First-principles data

compound  space group  system  functional  result  observed
InS  Pnnm  +3% uniaxial strain along [100], other dimensions held  r2SCAN  mean electron effective mass 0.44 m_e  unstrained InS (orthorhombic, Pnnm): electron mass = 0.4 m_e
Ga5P2AsSb2  I-4m2  -1% biaxial strain in the (001) plane  r2SCAN  lattice constant a 4.038 Å; lattice constant c 29.06 Å; density 5.110 g/cm³; mean distance to the nearest neighbour 2.466 Å; shortest distance from Sb to its first shell of neighbours 2.585 Å; longest distance from Sb to its first shell of neighbours 2.593 Å  -